{"compound": "monoclinic NiIrSb6", "space_group": "C2/m", "method": "r²SCAN+rVV10", "resistivity times mean free path along worst axis [×10⁻¹⁶ Ω m²]": 43.3}
{"compound": "orthorhombic Mg3Ni2In7", "space_group": "Cmmm", "method": "r2SCAN", "resistivity times mean free path along worst axis [×10⁻¹⁶ Ω m²]": 13.4}
{"compound": "orthorhombic Y3RuPt2InSn2", "space_group": "Amm2", "method": "r2SCAN", "resistivity times mean free path along worst axis [×10⁻¹⁶ Ω m²]": 27.0}
{"compound": "monoclinic Hf2TaTe6", "space_group": "C2/m", "method": "r²SCAN+rVV10", "resistivity times mean free path along worst axis [×10⁻¹⁶ Ω m²]": 280}
{"compound": "tetragonal Y4MgSe5", "space_group": "I4/m", "method": "r2SCAN", "resistivity times mean free path along worst axis [×10⁻¹⁶ Ω m²]": 27.4}
{"compound": "tetragonal Sr2Cu3ZnGa4", "space_group": "P-4m2", "method": "r2SCAN", "resistivity times mean free path along worst axis [×10⁻¹⁶ Ω m²]": 21.2}
{"compound": "tetragonal Ca5Cu2Ag", "space_group": "I4/mcm", "method": "r2SCAN", "resistivity times mean free path along worst axis [×10⁻¹⁶ Ω m²]": 25.7}
{"compound": "hexagonal CaMg2Zn3", "space_group": "P63/mmc", "method": "r2SCAN", "resistivity times mean free path along worst axis [×10⁻¹⁶ Ω m²]": 16.5}
{"compound": "monoclinic Zr4NS5", "space_group": "C2/m", "method": "r2SCAN", "resistivity times mean free path along worst axis [×10⁻¹⁶ Ω m²]": 120}
{"compound": "orthorhombic MgHfZnIn", "space_group": "Pmmm", "method": "r2SCAN", "resistivity times mean free path along worst axis [×10⁻¹⁶ Ω m²]": 18.4}
{"compound": "tetragonal La2Rh4CuP3", "space_group": "P-4m2", "method": "r2SCAN", "resistivity times mean free path along worst axis [×10⁻¹⁶ Ω m²]": 56.2}
{"compound": "La2Pd4CuAs3", "space_group": "P-4m2", "method": "r2SCAN", "resistivity times mean free path along worst axis [×10⁻¹⁶ Ω m²]": 62.5}
{"compound": "Ti4CBi2N", "space_group": "P-3m1", "method": "r2SCAN", "resistivity times mean free path along worst axis [×10⁻¹⁶ Ω m²]": 26.3}
{"compound": "trigonal Ca3ScAl8", "space_group": "P3m1", "method": "r2SCAN", "resistivity times mean free path along worst axis [×10⁻¹⁶ Ω m²]": 16.9}
{"compound": "VCuSn2", "space_group": "P4/nmm", "method": "r2SCAN", "resistivity times mean free path along worst axis [×10⁻¹⁶ Ω m²]": 47.6}
{"compound": "monoclinic Ba2Ir2Sn2B", "space_group": "C2/m", "method": "r2SCAN", "resistivity times mean free path along worst axis [×10⁻¹⁶ Ω m²]": 78.1}
{"compound": "trigonal Ca3Au2Bi", "space_group": "P-3m1", "method": "r2SCAN", "resistivity times mean free path along worst axis [×10⁻¹⁶ Ω m²]": 64.5}
{"compound": "SrMgAu2Sn", "space_group": "I-4m2", "method": "r2SCAN", "resistivity times mean free path along worst axis [×10⁻¹⁶ Ω m²]": 16.8}
{"compound": "tetragonal MnFe2SnN", "space_group": "P4/mmm", "method": "r2SCAN", "resistivity times mean free path along worst axis [×10⁻¹⁶ Ω m²]": 19.1, "spin polarisation of current [%]": 20}
{"compound": "orthorhombic PrPd2Ge", "space_group": "Pnma", "method": "r2SCAN", "resistivity times mean free path along worst axis [×10⁻¹⁶ Ω m²]": 56.9}
{"compound": "tetragonal Co2Pd", "space_group": "I4/mmm", "method": "r2SCAN", "resistivity times mean free path along worst axis [×10⁻¹⁶ Ω m²]": 8.64, "spin polarisation of current [%]": 36}
{"compound": "hexagonal Hf2WB6", "space_group": "P6/mmm", "method": "r2SCAN", "resistivity times mean free path along worst axis [×10⁻¹⁶ Ω m²]": 9.85, "spin polarisation of current [%]": -15}
{"compound": "monoclinic Mg2In2Sn", "space_group": "C2/c", "method": "r2SCAN", "resistivity times mean free path along worst axis [×10⁻¹⁶ Ω m²]": 13.7}
{"compound": "monoclinic Ba2Mg3Pd2", "space_group": "C2/m", "method": "r2SCAN", "resistivity times mean free path along worst axis [×10⁻¹⁶ Ω m²]": 27.2}
{"compound": "rhombohedral Nb2V3Cr", "space_group": "R-3m", "method": "r2SCAN", "resistivity times mean free path along worst axis [×10⁻¹⁶ Ω m²]": 21.8}
{"compound": "orthorhombic Rh2ZnGa", "space_group": "Pmma", "method": "r2SCAN", "resistivity times mean free path along worst axis [×10⁻¹⁶ Ω m²]": 14.0}
{"compound": "tetragonal Y2AgAu2", "space_group": "P4/mbm", "method": "r2SCAN", "resistivity times mean free path along worst axis [×10⁻¹⁶ Ω m²]": 15.0}
{"compound": "trigonal La2Ni3PdGa2", "space_group": "P3m1", "method": "r2SCAN", "resistivity times mean free path along worst axis [×10⁻¹⁶ Ω m²]": 20.8}
{"compound": "BaCaZn2Si2", "space_group": "P-3m1", "method": "r2SCAN", "resistivity times mean free path along worst axis [×10⁻¹⁶ Ω m²]": 165}
{"compound": "La4AsP2O", "space_group": "Cmcm", "method": "r²SCAN+rVV10", "resistivity times mean free path along worst axis [×10⁻¹⁶ Ω m²]": 174}
{"compound": "orthorhombic CaMg2Au4", "space_group": "Immm", "method": "r2SCAN", "resistivity times mean free path along worst axis [×10⁻¹⁶ Ω m²]": 19.6}
{"compound": "orthorhombic Au4Al3Sn", "space_group": "Pmm2", "method": "r2SCAN", "resistivity times mean free path along worst axis [×10⁻¹⁶ Ω m²]": 19.0}